Calculated properties

| Formula | Symmetry | Method | Density [g/cm³] | Energy above competing phases [meV/atom] |
|---|---|---|---|---|
| BiHg3Se4Cl | P63mc | r2SCAN+D4 | 7.66 | 45 |